Computed values

* rhombohedral Ni3O8SbZn2 in R-3m: DFT-r2SCAN crystallographic density D_x 6.20 g/cm³, energy above the convex hull of competing phases -32 meV atom⁻¹, cohesive energy per atom 4.45 eV/atom, Fermi-level density of states 0.20 per eV per atom
* PrAcN2 in Cmmm: DFT-r2SCAN crystallographic density D_x 6.82 g/cm³
* hexagonal BiRhY in P-62m: DFT-r2SCAN crystallographic density D_x 9.97 g/cm³, cohesive energy per atom 4.77 eV/atom, Fermi-level density of states 0.51 per eV per atom
* hexagonal CuEu2LiSb2 in P-6m2: DFT-r2SCAN crystallographic density D_x 6.75 g/cm³, energy above the convex hull of competing phases 23 meV atom⁻¹, cohesive energy per atom 3.44 eV/atom, Fermi-level density of states 0.15 per eV per atom
* FeGaS3 in Cm: r2SCAN+rVV10 crystallographic density D_x 3.47 g/cm³, energy above the convex hull of competing phases 72 meV atom⁻¹, cohesive energy per atom 4.05 eV/atom
* trigonal S6Ta2Ti in P-31m: r2SCAN+rVV10 crystallographic density D_x 5.72 g/cm³, energy above the convex hull of competing phases 6 meV atom⁻¹, cohesive energy per atom 5.76 eV/atom, Fermi-level density of states 0.42 per eV per atom
* cubic F6NaNb in Fm-3m: DFT-r2SCAN crystallographic density D_x 2.63 g/cm³, energy above the convex hull of competing phases -47 meV atom⁻¹, cohesive energy per atom 4.96 eV/atom
* trigonal CuNaSn2Y2 in P3m1: DFT-PBEsol crystallographic density D_x 6.03 g/cm³, Fermi-level density of states 0.18 per eV per atom
* LaNi2Ge in P63/mmc: DFT-r2SCAN crystallographic density D_x 7.56 g/cm³, energy above the convex hull of competing phases 34 meV atom⁻¹, cohesive energy per atom 4.84 eV/atom, Fermi-level density of states 0.63 per eV per atom
* Ti2SeS3 in P3m1: r2SCAN+rVV10 crystallographic density D_x 3.75 g/cm³, energy above the convex hull of competing phases 1 meV atom⁻¹, cohesive energy per atom 5.09 eV/atom, Fermi-level density of states 0.12 per eV per atom
* hexagonal AgPSr in P-6m2: DFT-r2SCAN crystallographic density D_x 5.31 g/cm³, cohesive energy per atom 3.53 eV/atom, Fermi-level density of states 0.099 per eV per atom
* hexagonal AgBaBi in P6_3/mmc: r2SCAN+rVV10 crystallographic density D_x 7.68 g/cm³, energy above the convex hull of competing phases -52 meV atom⁻¹, cohesive energy per atom 3.42 eV/atom, Fermi-level density of states 0.00 per eV per atom
* tetragonal LaLiTe2 in I4_1/amd: r2SCAN+rVV10 crystallographic density D_x 5.19 g/cm³, energy above the convex hull of competing phases 52 meV atom⁻¹, cohesive energy per atom 4.28 eV/atom
* rhombohedral C3Fe17Y2 in R-3m: DFT-r2SCAN crystallographic density D_x 7.03 g/cm³, energy above the convex hull of competing phases 48 meV atom⁻¹, cohesive energy per atom 5.07 eV/atom, Fermi-level density of states 0.52 per eV per atom
* CrF3 in Fddd: r2SCAN+rVV10 crystallographic density D_x 3.51 g/cm³, energy above the convex hull of competing phases 105 meV atom⁻¹, cohesive energy per atom 4.63 eV/atom; vs observed: CrF3 (R-3c): density 3.8 g/cm³ (288 to 298 K), cohesive energy 4.35 eV per atom (heats of formation)
* monoclinic HfO2 in P21/c: DFT-r2SCAN crystallographic density D_x 10.14 g/cm³, energy above the convex hull of competing phases -394 meV atom⁻¹, cohesive energy per atom 7.85 eV/atom; vs observed: density 10.108 g/cm³ (monoclinic, baddeleyite type, 298 K, X-ray density), cohesive energy 7.6959 eV per atom (monoclinic, 0 K)
* NaVTeO6 in Imma: DFT-r2SCAN crystallographic density D_x 3.99 g/cm³, cohesive energy per atom 4.53 eV/atom
* orthorhombic Pt3ScY2 in Pnma: DFT-r2SCAN crystallographic density D_x 10.69 g/cm³, energy above the convex hull of competing phases 31 meV atom⁻¹, cohesive energy per atom 6.19 eV/atom, Fermi-level density of states 0.59 per eV per atom
* Tl4Ca3O9 in C2/m: DFT-r2SCAN crystallographic density D_x 8.05 g/cm³, energy above the convex hull of competing phases 8 meV atom⁻¹, cohesive energy per atom 4.20 eV/atom
* orthorhombic ordered Rb0.5K0.5O in Pmmn: DFT-r2SCAN crystallographic density D_x 3.17 g/cm³, energy above the convex hull of competing phases 4 meV atom⁻¹, cohesive energy per atom 2.97 eV/atom
* orthorhombic As2Rb2Sn in Ibam: DFT-PBE crystallographic density D_x 3.84 g/cm³, energy above the convex hull of competing phases -16 meV atom⁻¹, cohesive energy per atom 2.55 eV/atom
* tetragonal MoNTa in P4/nmm: DFT-PBE crystallographic density D_x 12.90 g/cm³, energy above the convex hull of competing phases -2 meV atom⁻¹, cohesive energy per atom 7.33 eV/atom, Fermi-level density of states 0.25 per eV per atom
* ThSeS in Pnma: r2SCAN+rVV10 crystallographic density D_x 8.03 g/cm³, energy above the convex hull of competing phases -67 meV atom⁻¹, cohesive energy per atom 6.29 eV/atom
* orthorhombic CsMgTe3Y in Cmcm: DFT-PBE crystallographic density D_x 4.46 g/cm³, energy above the convex hull of competing phases -20 meV atom⁻¹, cohesive energy per atom 3.53 eV/atom